{"compound": "alpha-quartz SiO2", "system": "selenium substituting for oxygen (Se_{O}), charge -1, spin 1/2, about C1 symmetry, nucleus: O with 2 Si at 1.60 to 1.69 Å, 1.69 Å from the atom with the most spin", "method": "HSE", "remark": "this charge is never the stable one", "isotropic ¹⁷O hyperfine coupling a [MHz]": -103, "axial ¹⁷O hyperfine coupling b (A∥ = a + 2b) [MHz]": -17.5, "quadrupole coupling eQVzz/h of ¹⁷O [MHz]": -4.19, "field-gradient asymmetry η": 0.73, "net spin on the atom (in its Voronoi cell) [electrons]": 0.117, "net s spin on the atom (in its PAW sphere) [electrons]": 0.011}
{"compound": "monoclinic HfO2", "space_group": "P2_1/c", "system": "vacancy–tin complex (V_{O}–Sn_{Hf}), charge -1, spin 1/2, on the O site with 3 Hf at a mean 2.08 Å, about C1 symmetry, nucleus: O with 3 Hf at 2.07 to 2.18 Å, 2.53 Å from the atom with the most spin", "method": "HSE", "isotropic ¹⁷O hyperfine coupling a [MHz]": -30.7, "axial ¹⁷O hyperfine coupling b (A∥ = a + 2b) [MHz]": -2.74, "quadrupole coupling eQVzz/h of ¹⁷O [MHz]": -1.17, "field-gradient asymmetry η": 0.30, "net spin on the atom (in its Voronoi cell) [electrons]": 0.032, "net s spin on the atom (in its PAW sphere) [electrons]": 0.003}